Relaxed structures from a DFT study of an As vacancy near the interface of Al2O3 on In-terminated InAs(001)

They can include metastable forms and reference structures, such as a clean host or a free molecule. Learned potentials proposed many of the starting structures, and made any amorphous part.

A periodic cell (Al62As39H2In48O104, charge -1), relaxed in r2SCAN:
255
Lattice="12.2171 0 0 0 12.2171 0 -0.1269 -0.2775 28.9809" pbc="T T T"
In 3.3 5.457 0.022
In 2.697 0.188 0.332
In 6.314 8.794 0.544
In 11.954 9.017 0.53
In 8.963 6.167 0.613
In 6.176 3.026 0.653
In 9.286 11.814 0.655
As 1.408 4.216 1.477
As 4.443 7.346 1.642
As 1.457 10.594 1.789
As 10.743 1.365 1.907
As 4.415 1.507 1.869
As 7.423 10.641 2.014
As 10.624 7.464 2.146
As 7.561 4.614 2.156
In 3.006 8.991 3.228
In 0.063 5.815 3.29
In 2.901 3.037 3.375
In 9.18 2.966 3.413
In 5.91 -0.022 3.48
In 5.899 6.087 3.506
In 9.049 9.099 3.501
In 0.034 12.098 3.462
As 1.501 7.475 4.804
As 7.569 1.465 4.906
As 10.707 4.45 4.945
As 4.446 10.523 4.885
As 1.512 1.437 4.953
As 4.459 4.476 4.984
As 7.479 7.588 4.979
As 10.612 10.662 4.96
In 12.154 9.016 6.347
In 9.042 6 6.409
In 9.079 -0.011 6.527
In 12.183 2.903 6.498
In 6.106 2.998 6.514
In 2.956 6.037 6.486
In 5.997 9.114 6.523
In 3.003 12.086 6.467
As 10.579 7.562 7.869
As 1.441 10.531 7.92
As 4.531 1.427 7.965
As 1.425 4.511 7.978
As 4.507 7.522 8.017
As 7.519 10.669 8.017
As 10.606 1.515 8.078
As 7.719 4.428 8.08
In 11.711 5.706 9.424
In 9.065 9.059 9.439
In 12.142 12.082 9.436
In 2.939 2.939 9.451
In 6.034 5.905 9.478
In 2.918 9.016 9.515
In 6.086 0.037 9.608
In 9.745 3.445 9.832
As 1.248 7.356 10.791
As 1.332 1.486 10.973
As 7.708 1.709 10.974
As 4.459 4.42 11.036
As 7.521 7.503 10.957
As 10.558 10.6 10.976
As 4.447 10.651 11.008
In 11.587 2.882 12.273
In 12.121 8.972 12.348
In 2.761 5.934 12.413
In 2.883 0.006 12.471
In 9.028 -0.011 12.462
In 5.932 8.993 12.486
In 5.975 2.892 12.608
In 8.454 6.509 13.226
As 1.23 4.28 13.851
As 4.239 7.5 13.93
As 1.277 10.674 13.884
As 7.407 10.698 13.901
As 10.769 7.483 14.032
As 10.621 1.233 14.217
As 4.386 1.361 14.176
H 7.557 7.699 14.223
As 7.26 4.453 14.349
In 9.306 9.405 15.105
In 8.731 2.554 15.37
In 2.872 9.315 15.359
In 3.039 3.219 15.451
In 0.063 5.855 15.54
In 5.57 6.048 15.735
In 5.827 11.909 15.697
In 11.983 11.784 15.756
O 7.175 1.309 16.05
O 4.667 10.069 16.156
O 11.087 9.938 16.27
O 3.918 4.829 16.491
O 6.686 7.79 16.573
O 10.982 5.171 16.894
O 1.533 6.676 16.93
Al 5.26 8.709 17.121
O 1.242 0.003 17.238
O 8.411 9.887 17.225
O 2.365 2.55 17.347
O 4.245 7.302 17.301
O 8.987 2.651 17.425
O 9.657 7.748 17.458
O 1.852 9.529 17.454
Al 3.1 5.977 17.614
Al 7.943 8.22 17.688
Al 7.245 1.318 17.804
O 11.496 1.677 17.809
Al 9.774 5.981 17.755
Al 10.731 9.189 17.802
O 8.162 5.313 17.878
O 6.014 0.031 17.957
Al 0.965 1.596 17.974
Al 1.335 7.994 18.083
Al 1.895 11.055 18.374
O 8.663 0.474 18.505
Al 8.243 3.743 18.57
O 5.775 9.557 18.559
Al 8.718 10.979 18.555
Al 10.013 1.745 18.715
O 6.756 2.761 18.756
O 11.972 8.374 18.825
O 10.465 10.641 18.811
Al 2.959 3.077 18.944
O 3.449 11.393 18.938
O 2.625 4.811 18.992
Al 5.122 11.154 18.97
O 2.438 7.328 19.278
O 7.52 7.691 19.307
O 5.51 5.101 19.45
O 10.067 5.99 19.498
O 1.637 2.07 19.638
O 9.266 3.067 19.871
Al 6.369 6.478 19.918
O 8.065 10.167 19.929
O 0.811 11.493 19.866
O 4.262 2.594 20.062
Al 5.811 3.515 20.051
Al 6.567 9.137 20.217
Al 11.224 11.499 20.157
O 10.639 0.924 20.319
O 0.259 6.132 20.317
Al 1.965 5.659 20.443
O 5.28 7.807 20.4
O 11.603 3.366 20.491
Al 11.143 5.003 20.485
Al 11.627 7.762 20.504
Al 3.564 7.892 20.506
O 5.562 10.73 20.748
Al 9.101 6.584 20.906
O 9.895 8.148 20.974
Al 0.891 2.79 21.074
O 7.484 6.053 21.246
O 2.989 9.401 21.202
Al 1.56 -0.061 21.397
Al 10.133 2.383 21.379
Al 8.95 9.719 21.43
O 3.113 6.506 21.495
O 10.616 10.533 21.519
O 3.318 0.062 21.599
O 5.957 1.059 21.641
Al 4.255 1.61 21.616
O 6.716 3.561 21.573
O 1.756 4.224 21.62
O 10.154 5.466 21.865
O 0.297 8.278 21.876
O 7.372 8.795 21.938
Al 4.094 10.623 21.919
O 0.857 1.386 22.129
Al 6.617 11.721 22.244
O 8.796 1.664 22.346
O 8.294 11.158 22.327
Al 1.644 9.316 22.432
O 0.857 10.928 22.438
Al 7.098 2.156 22.605
Al 7.094 5.113 22.711
O 3.854 2.67 22.901
O 11.011 2.973 22.951
O 5.29 5.143 22.991
Al 4.051 6.402 22.962
Al 11.438 10.762 23.086
O 4.839 7.911 23.196
O 5.377 10.918 23.162
Al 9.001 0.184 23.447
Al 1.558 4.607 23.406
O 0.165 5.619 23.432
Al 6.553 8.139 23.38
O 10.871 0.209 23.506
O 8.472 4.313 23.516
Al 10.49 4.933 23.589
O 3.029 10.397 23.57
Al 12.099 1.695 23.671
O 7.177 0.558 23.782
Al 0.031 7.437 23.804
O 1.779 8.236 23.773
Al 4.797 3.696 23.907
O 7.248 6.595 23.937
O 2.905 5.602 24.083
O 11.495 9.362 24.147
O 6.355 2.822 24.171
O 1.121 3.149 24.294
O 10.476 6.719 24.275
Al 4.269 11.315 24.431
O 8.947 11.314 24.945
O 4.491 0.688 25.04
O 6.59 9.048 24.968
Al 2.623 9.193 25.022
Al 8.36 3.617 25.127
O 0.622 0.921 25.255
Al 6.51 1.262 25.329
O 10.089 4.148 25.338
O 4.499 4.407 25.545
Al 7.498 10.448 25.528
Al 7.251 6.36 25.72
O 0.425 7.57 25.665
Al 3.61 6.003 25.772
O 3.489 7.824 25.781
O 4.23 10.169 25.763
O 8.199 1.997 25.892
Al 1.344 2.47 25.902
Al 11.971 9.27 25.884
Al 10.383 6.868 26.005
O 1.424 10.184 25.964
Al 5.146 8.455 26.105
O 7.248 4.6 26.158
O 6.459 11.717 26.206
O 5.621 6.752 26.299
O 11.38 10.914 26.421
Al 0.672 11.789 26.421
O 8.666 7.079 26.463
Al 4.121 1.347 26.641
Al 9.698 11.166 26.565
O 5.67 2.184 26.719
O 2.778 2.324 26.789
Al 5.669 3.964 26.769
Al 10.938 4.048 26.867
O 10.677 8.419 26.859
O 8.413 9.963 26.938
O 0.227 3.165 27.041
O 11.44 5.735 27.002
O 2.388 5.693 27.056
Al 0.815 6.619 27.116
Al 5.137 10.943 27.114
Al 8.744 1.8 27.614
O 9.493 0.209 27.715
O 5.535 9.336 27.68
O 4.073 -0.07 27.757
Al 9.089 8.563 27.751
O 10.091 2.9 27.915
O 0.955 0.354 28.004
H 9.254 5.107 28.135
O 5.041 4.258 28.39
O 0.943 7.598 28.509
O 7.561 1.665 28.848
In 11.981 2.077 28.837
O 7.991 7.729 28.907
O 10.032 9.724 28.942

A periodic cell (Al62As39H2In48O104, charge -1), relaxed in r2SCAN:
255
Lattice="12.2171 0 0 0 12.2171 0 -0.1269 -0.2775 28.9809" pbc="T T T"
In 3.288 5.468 0.025
In 2.688 0.19 0.332
In 6.308 8.761 0.509
In 11.946 9.049 0.5
In 6.158 3.016 0.623
In 8.94 6.149 0.58
In 9.241 11.843 0.644
As 1.385 4.216 1.448
As 4.436 7.343 1.647
As 1.449 10.602 1.796
As 10.729 1.368 1.899
As 4.399 1.512 1.87
As 7.399 10.623 1.992
As 10.636 7.436 2.084
As 7.529 4.602 2.15
In 3 8.986 3.228
In 2.855 3.036 3.348
In 0.085 5.834 3.261
In 9.146 2.949 3.387
In 9.048 9.064 3.417
In 5.874 6.066 3.517
In 0.022 12.115 3.457
In 5.891 12.172 3.45
As 1.51 7.468 4.824
As 7.541 1.437 4.892
As 10.715 4.438 4.881
As 7.503 7.57 4.943
As 4.438 10.52 4.884
As 10.618 10.602 4.897
As 1.483 1.462 4.969
As 4.357 4.495 4.983
In 9.148 6.029 6.336
In 5.972 2.95 6.416
In 12.167 9.021 6.354
In 9.052 12.089 6.429
In 12.181 2.987 6.505
In 6.017 9.091 6.479
In 2.989 12.095 6.45
In 2.889 6.025 6.583
As 7.55 4.535 7.874
As 10.626 7.546 7.876
As 1.443 10.567 7.927
As 4.483 1.421 7.996
As 10.635 1.395 7.952
As 4.552 7.524 8.004
As 7.527 10.618 8.014
As 1.305 4.551 8.129
In 8.815 2.725 9.249
In 2.882 2.937 9.512
In 9.041 8.965 9.453
In 3.042 9.114 9.472
In 12.143 12.064 9.514
In 6.007 -0.084 9.577
In 6.074 5.995 9.568
In 11.764 5.952 9.714
As 1.506 7.463 10.781
As 4.529 4.374 10.999
As 10.631 10.483 10.96
As 7.576 1.446 11.128
As 1.241 1.532 11.071
As 7.782 7.294 11.088
As 4.5 10.612 11.101
In 9.921 5.551 12.059
In 2.927 5.955 12.393
In 0.114 8.978 12.367
In 6.106 8.893 12.5
In 9.186 12.049 12.516
In 2.902 0.055 12.552
In 11.671 3.016 12.63
In 6.061 3.016 12.71
As 10.888 7.375 13.787
As 1.421 4.369 13.922
As 4.414 7.453 13.926
As 7.529 10.596 13.925
As 1.449 10.582 13.973
As 7.669 4.623 14.074
As 4.492 1.388 14.189
As 10.639 1.166 14.293
In 9.251 9.018 15.073
In 8.707 2.581 15.338
In 3.19 3.271 15.493
In 0.046 5.911 15.502
In 2.959 9.115 15.5
In 5.833 5.909 15.6
H 8.266 7.637 15.629
In 11.997 11.583 15.73
In 5.897 11.839 15.692
O 7.159 1.303 16.003
O 4.752 10.061 16.129
O 11.012 9.768 16.214
O 4.034 4.981 16.482
O 10.959 5.1 16.782
O 6.401 7.511 16.904
O 1.413 6.696 16.975
O 1.168 0.056 17.227
O 3.776 7.687 17.184
Al 5.181 8.724 17.211
O 2.388 2.608 17.324
O 8.333 9.758 17.268
O 8.901 2.625 17.406
Al 3.053 6.067 17.525
O 1.741 9.616 17.462
O 9.739 7.67 17.596
Al 7.961 8.026 17.578
Al 9.812 5.902 17.728
Al 7.254 1.333 17.767
O 11.46 1.805 17.813
O 8.157 5.301 17.777
Al 10.709 9.15 17.827
O 6.012 0.045 17.941
Al 0.926 1.677 17.91
Al 1.332 8.059 18.112
O 8.654 0.432 18.442
Al 1.851 11.128 18.376
Al 8.668 10.925 18.513
Al 8.201 3.754 18.55
O 5.711 9.597 18.607
Al 9.969 1.736 18.693
O 6.71 2.765 18.737
O 10.441 10.649 18.763
Al 2.937 3.14 18.942
O 2.623 4.886 18.936
O 11.987 8.437 18.893
O 3.42 11.449 18.929
Al 5.098 11.21 18.983
O 7.565 7.682 19.318
O 5.524 5.115 19.432
O 2.371 7.378 19.356
O 9.993 5.849 19.481
O 1.597 2.13 19.581
O 9.197 3.027 19.847
Al 6.365 6.499 19.909
O 0.779 11.518 19.875
Al 5.794 3.529 20.048
O 8.043 10.209 19.953
O 4.221 2.642 20.084
Al 11.185 11.501 20.126
Al 6.573 9.149 20.193
O 10.602 0.923 20.301
O 0.214 6.17 20.34
Al 1.94 5.722 20.399
O 5.263 7.819 20.366
O 11.537 3.384 20.499
Al 11.117 5.031 20.536
Al 3.551 7.919 20.541
Al 11.643 7.822 20.551
Al 9.057 6.611 20.825
O 5.549 10.783 20.764
O 9.896 8.153 20.948
Al 0.842 2.803 21.021
O 2.982 9.427 21.243
O 7.456 6.077 21.258
Al 1.529 -0.054 21.401
Al 10.09 2.387 21.352
Al 8.931 9.73 21.427
O 3.103 6.508 21.5
O 10.608 10.532 21.508
O 3.286 0.093 21.617
Al 4.218 1.651 21.636
O 6.689 3.583 21.58
O 1.718 4.239 21.557
O 5.917 1.088 21.662
O 10.104 5.524 21.877
O 7.357 8.806 21.937
Al 4.086 10.664 21.922
O 0.3 8.286 21.956
O 0.827 1.41 22.095
Al 6.597 11.737 22.233
O 8.762 1.674 22.338
O 8.277 11.164 22.35
Al 1.66 9.343 22.504
O 0.847 10.942 22.461
Al 7.069 2.177 22.608
Al 7.084 5.146 22.722
O 3.821 2.708 22.932
O 10.966 2.978 22.941
O 5.28 5.171 23.002
Al 4.037 6.415 22.962
Al 11.42 10.772 23.082
O 4.829 7.924 23.18
O 5.36 10.943 23.172
Al 1.507 4.591 23.337
Al 8.98 0.206 23.444
O 0.132 5.622 23.407
Al 6.543 8.16 23.389
O 10.852 0.221 23.494
O 8.456 4.335 23.522
Al 12.068 1.708 23.639
Al 10.444 4.964 23.582
O 3.014 10.407 23.602
O 7.157 0.584 23.791
Al 0.017 7.44 23.788
O 1.789 8.238 23.838
Al 4.784 3.736 23.918
O 2.844 5.583 24.039
O 7.236 6.624 23.977
O 6.332 2.852 24.184
O 11.491 9.385 24.168
O 1.08 3.151 24.26
O 10.472 6.742 24.289
Al 4.263 11.323 24.448
O 6.582 9.093 24.968
O 8.942 11.356 24.955
O 4.486 0.698 25.059
Al 8.346 3.637 25.129
Al 2.674 9.186 25.061
O 0.632 0.913 25.23
Al 6.491 1.294 25.332
O 10.076 4.162 25.338
Al 7.496 10.484 25.534
O 4.501 4.523 25.551
Al 3.41 5.961 25.722
O 0.372 7.535 25.683
Al 7.325 6.409 25.768
O 3.567 7.764 25.779
O 4.221 10.165 25.783
O 8.18 2.019 25.9
Al 1.318 2.476 25.865
Al 11.989 9.287 25.892
Al 10.455 6.913 26.019
O 1.442 10.162 26.001
O 7.261 4.632 26.164
Al 5.207 8.447 26.169
O 6.455 11.748 26.225
O 11.393 10.935 26.418
Al 0.689 11.794 26.409
O 5.839 6.871 26.535
O 8.752 7.114 26.495
Al 4.103 1.399 26.636
Al 9.71 11.19 26.557
O 5.646 2.253 26.714
O 2.766 2.391 26.738
Al 5.668 4.05 26.774
Al 10.912 4.051 26.864
O 10.733 8.454 26.928
O 8.432 9.976 26.93
O 0.191 3.147 27.012
O 2.296 5.663 27.061
O 11.406 5.733 27.068
Al 5.119 10.987 27.119
Al 0.764 6.618 27.164
Al 8.728 1.808 27.61
O 9.506 0.231 27.712
O 5.518 9.404 27.723
O 4.051 -0.02 27.752
Al 9.105 8.581 27.76
O 10.067 2.915 27.93
O 0.965 0.37 27.992
H 9.115 5.05 28.101
O 5.022 4.279 28.402
O 0.967 7.61 28.536
In 11.955 2.067 28.81
O 7.548 1.632 28.85
O 8.021 7.752 28.937
O 10.018 9.759 28.97

A periodic cell (Al62As39H2In48O104, charge +2, net moment 1 μB), relaxed in r2SCAN:
255
Lattice="12.2171 0 0 0 12.2171 0 -0.1269 -0.2775 28.9809" pbc="T T T"
In 3.287 5.448 0.002
In 2.679 0.191 0.314
In 6.3 8.727 0.491
In 11.942 9.059 0.496
In 6.164 2.994 0.587
In 8.95 6.122 0.558
In 9.205 11.847 0.625
As 1.368 4.204 1.417
As 4.423 7.332 1.645
As 1.449 10.603 1.784
As 10.718 1.365 1.873
As 4.401 1.502 1.85
As 7.383 10.603 1.981
As 7.526 4.587 2.123
As 10.622 7.437 2.068
In 0.089 5.84 3.208
In 3 8.998 3.212
In 2.842 3.027 3.306
In 9.139 2.945 3.354
In 9.03 9.055 3.399
In 0.013 12.11 3.431
In 5.886 12.166 3.433
In 5.895 6.066 3.483
As 10.696 4.467 4.849
As 1.48 7.483 4.8
As 7.541 1.44 4.876
As 4.382 4.478 4.927
As 4.424 10.533 4.889
As 10.598 10.601 4.886
As 1.471 1.461 4.954
As 7.487 7.58 4.961
In 9.108 5.996 6.317
In 12.143 9.036 6.332
In 5.979 2.954 6.388
In 12.113 2.966 6.433
In 2.971 12.106 6.447
In 9.038 12.097 6.408
In 2.967 6.069 6.455
In 5.987 9.103 6.487
As 10.61 1.408 7.948
As 7.511 4.557 7.897
As 10.531 7.579 7.919
As 1.417 10.562 7.929
As 4.497 1.435 7.982
As 1.447 4.472 7.973
As 4.492 7.552 8.024
As 7.514 10.636 8.009
In 8.777 2.727 9.223
In 0.18 6.345 9.228
In 2.987 2.975 9.532
In 9.014 9.087 9.54
In 3.01 9.159 9.511
In 12.137 12.089 9.484
In 5.989 -0.074 9.571
In 5.994 5.996 9.561
As 1.373 1.487 10.99
As 10.554 10.646 11
As 7.506 1.52 11.122
As 4.474 4.476 11.105
As 7.508 7.532 11.052
As 1.492 7.609 11.056
As 4.455 10.667 11.125
In 12.149 9.18 12.49
In 9.102 -0.005 12.567
In 2.904 0.051 12.594
In 11.973 2.922 12.561
In 2.963 6.049 12.633
In 5.893 8.969 12.644
In 5.951 2.982 12.732
In 8.523 6.556 13.305
As 7.446 10.72 13.938
As 1.45 4.363 14.035
As 1.257 10.847 14.045
As 10.829 7.597 14.06
As 10.628 1.337 14.266
As 4.491 1.36 14.28
As 4.425 7.465 14.26
H 7.674 7.764 14.323
As 7.345 4.48 14.385
In 9.257 9.406 15.249
In 2.928 9.403 15.355
In 0.087 5.944 15.55
In 8.868 2.733 15.581
In 3.238 3.221 15.614
In 6.026 11.942 15.811
In 11.924 11.949 16.011
O 7.324 1.44 16.241
O 11.079 10.023 16.324
O 4.727 10.114 16.252
In 6.047 5.814 16.381
O 4.136 4.794 16.662
O 10.709 5.479 16.651
O 6.796 7.859 16.669
O 1.605 6.604 16.943
Al 5.27 8.66 17.109
O 1.493 -0.048 17.207
O 8.339 10.182 17.194
O 2.434 2.552 17.433
O 1.881 9.447 17.4
O 7.862 5.308 17.546
Al 9.454 6.162 17.547
O 9.417 3.01 17.579
O 4.371 7.237 17.552
O 9.491 7.96 17.602
O 11.625 1.33 17.69
Al 3.174 5.93 17.693
Al 7.782 8.627 17.937
Al 10.759 9.237 17.855
Al 7.293 1.368 17.986
Al 1.12 1.483 18.016
O 6.119 0.043 18.083
Al 1.322 7.942 18.057
Al 2 10.948 18.345
O 6.012 9.489 18.527
O 8.8 0.67 18.598
Al 8.782 11.159 18.584
Al 8.42 3.961 18.684
Al 10.348 1.98 18.772
O 6.949 2.883 18.829
O 11.978 8.37 18.821
O 10.491 10.698 18.821
O 2.604 4.793 19.038
O 3.558 11.144 18.961
Al 5.235 11.063 18.978
Al 2.923 3.062 19.078
O 9.574 5.589 19.273
O 2.314 7.293 19.329
O 5.508 5.093 19.427
O 7.538 7.602 19.425
O 1.674 1.916 19.701
O 11.743 3.35 19.686
O 8.128 10.088 19.845
O 0.879 11.411 19.797
Al 6.25 6.491 19.998
O 4.317 2.576 20.075
O 9.34 3.139 20.083
Al 5.85 3.524 20.069
Al 10.899 4.783 20.25
O 0.006 6.045 20.169
Al 11.315 11.467 20.159
O 10.767 0.923 20.337
Al 6.577 9.096 20.326
Al 1.763 5.617 20.407
O 5.205 7.845 20.403
Al 11.629 7.712 20.511
Al 3.477 7.828 20.524
Al 8.943 6.585 20.727
O 9.887 8.079 20.828
O 5.622 10.658 20.754
Al 0.561 2.693 21.005
O 2.964 9.352 21.22
Al 1.652 -0.115 21.306
O 7.374 6.062 21.307
Al 9.974 2.156 21.414
Al 8.987 9.694 21.395
O 1.498 4.166 21.532
O 2.994 6.425 21.483
O 10.646 10.483 21.497
O 3.399 -0.019 21.557
O 5.97 1.013 21.638
Al 4.254 1.571 21.612
O 6.702 3.543 21.618
O 10.082 5.491 21.696
O 0.309 8.189 21.898
Al 4.11 10.543 21.908
O 7.4 8.791 21.98
O 1.002 1.289 22.077
O 11.325 2.799 22.342
O 8.321 11.181 22.263
Al 6.615 11.679 22.271
O 0.868 10.895 22.362
O 8.762 1.675 22.541
Al 1.65 9.288 22.466
Al 7.024 2.119 22.636
Al 7.026 5.123 22.756
O 3.86 2.614 22.915
Al 3.949 6.363 22.947
O 5.212 5.127 22.969
O 4.801 7.861 23.127
Al 11.469 10.765 23.06
O 5.376 10.842 23.159
Al 1.353 4.553 23.295
O 0.001 5.629 23.413
Al 6.506 8.119 23.415
Al 8.971 0.123 23.517
O 10.868 0.206 23.471
Al -0.001 1.586 23.534
O 8.493 4.415 23.49
Al 10.308 5.216 23.506
O 3.018 10.351 23.571
O 7.125 0.486 23.812
Al 0 7.466 23.756
O 1.781 8.19 23.812
Al 4.761 3.688 23.902
O 2.742 5.499 24.012
O 7.167 6.581 24.018
O 11.548 9.372 24.123
O 6.356 2.839 24.177
O 0.959 3.099 24.217
O 10.367 6.878 24.231
Al 4.265 11.272 24.422
O 4.511 0.647 25.035
O 6.554 9.045 24.989
Al 2.686 9.137 25.033
O 8.945 11.252 24.965
Al 8.363 3.614 25.073
O 0.725 0.828 25.161
O 10.131 4.106 25.183
Al 6.488 1.243 25.346
O 4.503 4.523 25.518
O 0.311 7.499 25.647
Al 7.472 10.43 25.573
Al 3.334 5.891 25.683
O 3.578 7.689 25.731
O 8.192 1.981 25.843
Al 1.31 2.422 25.812
Al 7.317 6.383 25.81
O 4.205 10.121 25.767
Al 11.999 9.276 25.87
Al 10.452 6.947 25.986
O 1.454 10.105 25.987
O 7.279 4.593 26.138
Al 5.193 8.391 26.206
O 6.447 11.713 26.249
O 11.408 10.932 26.367
Al 0.724 11.753 26.383
O 8.759 7.086 26.507
Al 4.095 1.38 26.594
O 2.786 2.413 26.632
O 5.872 6.853 26.637
Al 9.722 11.109 26.592
O 5.642 2.234 26.689
Al 5.667 4.037 26.748
Al 10.928 4.012 26.743
O 10.708 8.485 26.886
O 0.195 3.103 26.959
O 2.25 5.63 27.046
O 11.366 5.704 26.995
O 8.394 9.946 26.974
Al 0.722 6.585 27.14
Al 5.083 10.961 27.11
Al 8.732 1.78 27.559
O 4.016 -0.03 27.717
O 9.511 0.204 27.688
O 5.468 9.384 27.736
O 10.063 2.905 27.827
Al 9.1 8.554 27.772
O 0.972 0.365 27.953
H 9.095 5 28.094
O 5.012 4.251 28.376
O 0.913 7.598 28.495
O 7.563 1.616 28.816
In 11.92 2.047 28.751
O 10.029 9.776 28.938
O 8.033 7.739 28.962
